DFT results

TaRu2RhAl2 in P4mm, neutral Rh vacancy (site 1 of 2), 48-atom cell | r2SCAN+SOC | average DOS within approximately ±0.4 eV of the Fermi level 0.528 states/eV per atom
Sc6SbS4 in P21/m, Bi substituting for Sb, 1 in 4 | N12 | average DOS within approximately ±0.4 eV of the Fermi level 0.651 states/eV per atom
V2W5Mo5 in C2/m, neutral V vacancy, 36-atom cell | GGA-PBEsol | average DOS within approximately ±0.4 eV of the Fermi level 0.556 states/eV per atom
monoclinic TaHf<sub>3</sub>S<sub>2</sub>Se<sub>6</sub> in P2/m, neutral V<sub>Se</sub> center (next to 1 Hf and 2 Ta), supercell size: 36 atoms, reference: pure elements | vdW-DF-C09 (remark: doubtful: it includes the strain energy of another functional's geometry) | defect formation energy 2.87 eV
Ta2SnO6 in C2/c, Nb substituting for Sn, 1 in 4 | vdW-DF-cx | total spin moment per cell 3 Bohr magnetons | largest single-site spin moment (m<sub>max</sub>) 1.989 Bohr magnetons
tetragonal Ni<sub>2</sub>Hf<sub>2</sub>Mg in P4/mbm | HSE06 (remark: doubtful: it includes the strain energy of another functional's geometry) | formation enthalpy -0.36 eV atom⁻¹
Sn2Pt3S2Se8 in P3m1, Te substituting for S (next to 3 Pt), 1 in 6 | r2SCAN+D3(BJ) | average DOS within approximately ±0.4 eV of the Fermi level 0.117 states/eV per atom
hexagonal MnTi<sub>6</sub>P<sub>2</sub> in P-62m, (10-10) face, 5.9 Å thick layer | PET-OMat-S (machine-learned potential) | specific surface energy 1.75 J/m2
MgScNi in Cmcm, (001) surface, 5.7 Å film | HSE06 | computed energy gap 0.00 eV
ilmenite-type cadmium metastannate, P<sub>Cd</sub> center, 1 of 8 replaced | AM05 (remark: doubtful: it includes the strain energy of another functional's geometry) | substitution energy 1.25 eV
tetragonal Ag<sub>5</sub>Au in P4/mmm, (110) face, 6.1 Å thick layer | HSE06 (remark: doubtful) | E<sub>vac</sub> − E<sub>F</sub> 4.27 eV
monoclinic PtRu<sub>6</sub> in C2/m | r²SCAN | a-axis lattice constant 8.925 Å | length of lattice vector b 2.685 Å | c-axis lattice parameter 8.087 Å